{"formula": "quadruple perovskite Fe₄Cu₃TmO₁₂", "xc": "HSE06", "remark": "4f moments left out", "maximum absolute site-projected moment within Fe spheres [μ_B]": 3.97}
{"formula": "Tl2NiRh3F12", "sg": "R-3m", "xc": "HSE06", "maximum absolute site-projected moment within Ni spheres [μ_B]": 1.75, "maximum absolute site-projected moment within Rh spheres [μ_B]": 0.25}
{"formula": "Ba₃U₂O₇ (barium uranium oxide)", "sg": "No. 5", "xc": "HSE06", "maximum absolute site-projected moment within U spheres [μ_B]": 1.64}
{"formula": "AgCu₂InF₈ (silver copper indium fluoride)", "sg": "No. 82", "xc": "HSE06", "maximum absolute site-projected moment within Cu spheres [μ_B]": 0.82}
{"formula": "1212-type Cu₂PrBa₂TlO₇", "xc": "HSE06", "remark": "4f moments left out", "maximum absolute site-projected moment within Cu spheres [μ_B]": 0.67}
{"formula": "RbRa₂Fe₂F₉ (rubidium radium iron fluoride)", "sg": "No. 1", "xc": "HSE06", "maximum absolute site-projected moment within Fe spheres [μ_B]": 3.41}
{"formula": "Sr₂CrHfO₆ (strontium chromium hafnium oxide)", "sg": "No. 87", "xc": "HSE06", "maximum absolute site-projected moment within Cr spheres [μ_B]": 1.67}
{"formula": "Ac₂NiO₄ (actinium nickel oxide)", "sg": "No. 139", "xc": "HSE06", "maximum absolute site-projected moment within Ni spheres [μ_B]": 1.64}
{"formula": "Fe₃VSb₂P₆O₂₄", "sg": "No. 1", "xc": "HSE06", "maximum absolute site-projected moment within Fe spheres [μ_B]": 4.13, "maximum absolute site-projected moment within V spheres [μ_B]": 1.55, "maximum absolute site-projected moment within O spheres [μ_B]": 0.11}
{"formula": "Sn₂Cr₇Ga₂Zn₂Ba₂O₂₂", "sg": "No. 164", "xc": "HSE06", "maximum absolute site-projected moment within Cr spheres [μ_B]": 2.44}
{"formula": "BaAgC₂O₆", "sg": "No. 15", "xc": "HSE06", "maximum absolute site-projected moment within Ag spheres [μ_B]": 0.47, "maximum absolute site-projected moment within O spheres [μ_B]": 0.12}
{"formula": "La2ScTiS6", "sg": "P21/c", "xc": "HSE06", "maximum absolute site-projected moment within Ti spheres [μ_B]": 0.77}
{"formula": "GaGeMoO₆", "sg": "No. 102", "xc": "HSE06", "maximum absolute site-projected moment within Mo spheres [μ_B]": 0.54}
{"formula": "K₃Tl₂CaO₆ (potassium thallium calcium oxide)", "sg": "No. 12", "xc": "HSE06", "maximum absolute site-projected moment within O spheres [μ_B]": 0.26}
{"formula": "CuC2O4·3H2O", "sg": "Pcca", "xc": "HSE06", "maximum absolute site-projected moment within Cu spheres [μ_B]": 0.80}
{"formula": "Mn₆MgBa₁₀O₂₄F₂", "sg": "No. 1", "xc": "HSE06", "maximum absolute site-projected moment within Mn spheres [μ_B]": 2.37}